First-principles data

Measurements on Cr2O3 (R-3c) find a band gap of 3.3 eV (mostly optical). When Cr2O3 (Pbca) is calculated with r2SCAN+U, the calculated energy gap is 2.90 eV.

We ran r2SCAN meta-GGA on CaYAl6 (P4/mmm) (spin-orbit: if heavy) and found that its minimum over directions of the phonon-limited resistivity ρ at 300 K (r2SCAN, with SOC correction if any) is 12.14 μΩ-cm, its r2SCAN electrical resistivity anisotropy ratio (max/min, including any SOC correction) is 1.00, its phonon-limited resistivity at 77 K from the Ziman formula (r2SCAN, including any spin-orbit correction) is 1.43 μΩ-cm, its relative increase in electron-phonon resistivity with temperature at 300 K in r²SCAN (spin-orbit correction included, if any) is 0.379 % per K, its r2SCAN Drude scattering time τ of electrons at 300 K, including any SOC correction is 12.6 fs and its ħω_p (r2SCAN, incl. any SOC correction) is 5.66 eV.

We ran r2SCAN meta-GGA on thortveitite (Sc2Si2O7) (C2/m) and found that its total (electronic + ionic) dielectric constant is 9.8.

When ordered Hf0.5Zr0.5Cl4 (I-4m2) is calculated with HSE06 hybrid DFT, the calculated minimum vertical gap between the valence and conduction bands is 3.99 eV and the calculated band gap with SOC is 3.90 eV.

When ScAl5N5 (P3m1) is calculated with r2SCAN meta-GGA, the crystallographic density D_x is 3.31 g/cm³, the ΔE vs. competing phases is 70 meV/atom, the cohesive energy is 5.71 eV per atom and the density of states at the Fermi level is 0.09 per eV per atom.

When MoPO4 (Cmcm) is calculated with r2SCAN+U, the highest magnetic moment on any atom is 1.76 Bohr magnetons, the magnetization is 0.00 T and the energy gain of the FM state over the most stable alternative spin configuration is -26 meV per magnetic atom.

When Ba2SnWO6 (R-3) is calculated with r2SCAN meta-GGA, the crystallographic density D_x is 7.10 g/cm³, the ΔE vs. competing phases is 157 meV/atom and the cohesive energy is 5.74 eV per atom.

When the (011) surface of CsIrTaO6 (Imma) is calculated with r2SCAN meta-GGA (remark: may be polar), the γ_surf is 0.82 J/m2.

We ran r2SCAN meta-GGA on Fe9Sn (210) (P4/m) and found that its γ_surf is 1.98 J/m2.

We ran HSE06 with independent particles, at long wavelengths on RbPd2Te3 (R-3m) (wavelength: 248) and found that its HSE06 independent-particle refractive index in the long-wavelength limit is 3.59 and its zero-frequency IPA birefringence from the HSE06 band structure is 0.925.

When CaZn2As2 (P-3m1) (temperature: 600, bands: hse06, carriers: electrons, doping: 19) is calculated with perturbation theory (r2SCAN), the high-frequency dielectric constant used as input to AMSET is 10.8.

We ran r2SCAN+rVV10 on Cu2HgSnTe4 (213) (I-4) and found that its γ_surf is 0.48 J/m2.

When the (331) surface of Zr6ReOs2 (Cmcm) is calculated with r2SCAN meta-GGA, the work function Φ is 4.11 eV.

We ran strained cells' levels (r2SCAN, without spin-orbit coupling) on CaAl2Si2-type BaCd2As2 and found that its deformation potential constant for holes is 1.9 eV.

We ran r2SCAN meta-GGA on NiCu3Be4 (I4/mmm) and found that its bulk modulus is 163 GPa.

We ran r2SCAN meta-GGA on PbTiS3 (Pnma) and found that its calculated energy gap is 0.75 eV.